First-principles data

| compound | symmetry | case | theory | remark | result |
|---|---|---|---|---|---|
| Sn2SbS2I3 | Cmcm | +1% biaxial strain in the (010) plane | rev-vdW-DF2 | - | E(ε) − E(0) 1.215 meV per atom; mean biaxial stress (tension positive) 0.664 GPa |
| Cd2InGaO5 | P63/mmc | - | PBE | - | lattice parameter a 3.482 Å; c-axis lattice parameter 24.25 Å; calculated density 6.382 g cm⁻³; average distance from each atom to its closest neighbor 2.106 Å; shortest O nearest-neighbour distance 1.959 Å; distance from oxygen to the furthest atom in its first coordination sphere 2.262 Å |
| ordered In0.5Al0.5 | R-3m | at 4 GPa | PBEsol | - | lattice parameter a 3.097 Å; c-axis lattice parameter 14.30 Å; calculated density 5.947 g cm⁻³; average distance from each atom to its closest neighbor 2.979 Å; shortest Al nearest-neighbour distance 2.979 Å; distance from aluminum to the furthest atom in its first coordination sphere 3.097 Å |
| ordered Rb0.5Na0.5O4I | R3m | - | PBE+D3(BJ) | - | calculated density 2.320 g cm⁻³; average distance from each atom to its closest neighbor 1.919 Å; lattice parameter a 6.961 Å; c-axis lattice parameter 25.08 Å; average of the 4 shortest interatomic distances from the I site 1.798 Å |
| Li2MnCoP2 | P-4m2 | +1% biaxial strain in the (001) plane, other dimensions held | PBE | without LO-TO splitting | highest Γ-point phonon frequency 404 cm^-1 |
| ordered In0.4Ga0.2Al0.4P | R3m | +2.4% uniaxial strain along [1-100] | r2SCAN | - | E(ε) − E(0) 4.626 meV per atom; uniaxial stress σ (positive in tension) 2.759 GPa |
| HfVPtSe6 | P3m1 | +1% biaxial strain in the (11-20) plane | PBE+D3(BJ) | - | strain perpendicular to the (11-20) plane -0.526 % |
| ordered Mg0.25Cd0.5Zn0.25Te | Cm | -0.5% uniaxial strain along [001] | LDA | - | calculated lowest direct band-gap energy E_dir 0.863 eV |